Computed values

monoclinic Ga2O3, C_O, on the 4i site with 3 Ga neighbours at a mean 1.87 Å; HSE; closest carbon–oxygen distance, charge state +6: 1.25 Å; Δr(C) from the lattice site, q = +6: 1.56 Å
cuprite Cu2O, C_Cu; DD-RSH-CAM (remark: this charge state isn't settled); closest carbon–oxygen distance, charge state -1: 1.20 Å; Δr(C) from the lattice site, q = -1: 0.51 Å
ZrSiO4 [I41/amd, tetragonal], C_Si; DD-RSH-CAM (remark: this charge state isn't settled); closest carbon–oxygen distance, charge state -2: 1.39 Å; Δr(C) from the lattice site, q = -2: 1.26 Å
hafnon (HfSiO4), C_O; r²SCAN (remark: this charge state isn't settled); closest carbon–oxygen distance, charge state +1: 1.59 Å; Δr(C) from the lattice site, q = +1: 0.77 Å